Simulation summary

rhombohedral Nb3N2 in R-3c, H(i)^{0}, 40-atom cell, Nb-rich
functional: r2SCAN+rVV10
remark: doubtful: it includes the strain energy of another functional's geometry
defect formation enthalpy ΔHf: 0.10 eV